| compound | space group | case | functional | remark | relaxation volume in charge state 0 [Å³] | biaxial strain coefficient of the formation energy, (001) plane, tensile strain positive, charge state q = 0 [meV/%] | lowest slope of formation energy vs. tensile strain among defect orientations, uniaxial stress along [100], charge 0 [meV/%] | strain sensitivity of the defect formation energy under [100] uniaxial tensile stress, signed maximum over orientations (q = 0) [meV/%] |
|---|---|---|---|---|---|---|---|---|
| wurtzite zinc oxide | #186 | V(Zn), in its lowest form at each charge | HSE06 hybrid DFT | not checked against measurements | 4.7 | -42 | -17 | -9 |